Calculations on TaInSe<sub>4</sub> (space group P-6m2, No. 187) (at 0.5 gigapascals) with r2SCAN+D3(BJ) yield a density of states within about 0.2 eV of the Fermi energy of 0.750 states/eV per atom.